First-principles data

Hg3AsSe4Br in P63mc was studied in r²SCAN+rVV10, where its pressure coefficient of the highest-frequency mode equals 1.2 cm-1/GPa, its Grueneisen coefficient of the highest-lying vibrational mode equals 0.12, its smallest Gruneisen parameter of phonon modes at 50 cm-1 and above equals 0.04 and its elastic bulk modulus equals 27 GPa.